First-principles data

Crystal, Space group, System, Method, Remark, Energy difference ΔE with respect to the ferromagnetically initialised state [meV per Mn atom]
Mn2HfTeO8, Cmmm, spin-unpolarized, hybrid DFT (HSE06), doubtful: it includes the strain energy of another functional's geometry, 2237
Mg2MnIBr5, Cm, spins alternating (001) planes, vdW-DF2, doubtful: it includes the strain energy of another functional's geometry, -3.08
yttrium manganese sulfide Y2MnS4, Cmc2_1, spin-unpolarized, TM, doubtful: it includes the strain energy of another functional's geometry, 1257
Sr2Mn2OSe2F2, I4/mmm, spin-unpolarized, PBEsol+U, doubtful: it includes the strain energy of another functional's geometry, 3290
Mn-Pd-Al compound MnPd2Al4, R-3m, spin-unpolarized, HISS, doubtful: it includes the strain energy of another functional's geometry, 1851
niobium manganese gallium carbide NbMn3Ga2C2, P3m1, "AFM, alternating (11-20) planes", SOGGA, doubtful: it includes the strain energy of another functional's geometry, 86.22
dirubidium hexafluoromanganate, P6_3mc, spin-unpolarized, DFT (r2SCAN), -, 3062
sodium manganese fluoride Na2MnF6, P-31m, "AFM, alternating (10-10) planes", DFT (LDA), doubtful: it includes the strain energy of another functional's geometry, 0.24
Pt2PdMn3, P3m1, spins alternating (11-20) planes, vdW-DF-C09, doubtful: it includes the strain energy of another functional's geometry, -274.6
ZnCdMnNbO6, P1, "AFM, alternating (001) planes", r2SCAN+rVV10, doubtful: it includes the strain energy of another functional's geometry, -0.57
La2Mn2Al2C, C2/m, spins alternating (010) planes, BEEF-vdW, doubtful: it includes the strain energy of another functional's geometry, 16.89
ZrMn6AlIn3Sn2, P-6m2, no spin, optB88-vdW, doubtful: it includes the strain energy of another functional's geometry, 283.6
PbMn2F6, P-31m, no spin, DFT (LDA), doubtful: it includes the strain energy of another functional's geometry, 1728
CaMn2P2, I4/mmm, spins alternating (110) planes, DFT (r2SCAN), doubtful: it includes the strain energy of another functional's geometry, -83.79
barium manganese niobium oxide Ba2MnNbO6, Fm-3m, spin-unpolarized, r2SCAN+rVV10, doubtful: it includes the strain energy of another functional's geometry, 1896
Mn2PdAl3, P4/mmm, no spin, MS-PBEl, doubtful: it includes the strain energy of another functional's geometry, 544.7
dimanganese nitride, Pbcn, "AFM, alternating (100) planes", optB88-vdW, doubtful: it includes the strain energy of another functional's geometry, 73.20
scandium manganese lead silicide Sc4Mn4PbSi3, I4mm, "AFM, alternating (110) planes", optB88-vdW, doubtful: it includes the strain energy of another functional's geometry, 13.20
Ba2MnB2O6, C2/m, spin-unpolarized, MS1, doubtful: the cell isn't fully relaxed, 2376
Ta-Mn-In compound TaMn2In, P4/mmm, spin-unpolarized, DFT (LDA), doubtful: it includes the strain energy of another functional's geometry, 61.55
manganese mercury selenide MnHg3Se4, P-43m, "AFM, alternating (110) planes", hybrid DFT (HSE06), doubtful: it includes the strain energy of another functional's geometry, 20.87
Ba2MnZn2As2O2, I4/mmm, "AFM, alternating (101) planes", WC, doubtful: it includes the strain energy of another functional's geometry, 25.71
LaMn2GeSi, I4mm, spin-unpolarized, WC, doubtful: it includes the strain energy of another functional's geometry, 264.1
namansilite (NaMnSi2O6), -, "AFM, alternating (001) planes", BLYP, doubtful: it includes the strain energy of another functional's geometry, -6.04